{"formula": "TiN(111) having a complete layer of O at the next N positions with H on one O in three, as against amorphous SiO₂ with 4.1 OH/nm²", "case": "initial uptake of WF6 with no inhibitor, precursor gas at 10 Pa", "xc": "transition-state theory on rev-vdW-DF2//r2SCAN+rVV10 (no better than guessing on published processes)", "remark": "this method missed its lab check on sticking probabilities; first steps on ideal surfaces, not a film's selectivity; one patch of a glass that a learned potential made; the slab has a lower form; this approach missed its lab check on selectivity", "lg of the uptake rate on surface-oxidised TiN relative to that on SiO₂, at 250 °C": 2.5, "lg of the uptake rate on surface-oxidised TiN relative to that on SiO₂, at 400 °C": 2.3, "lg of the uptake rate on surface-oxidised TiN relative to that on SiO₂, at 550 °C": 2.1}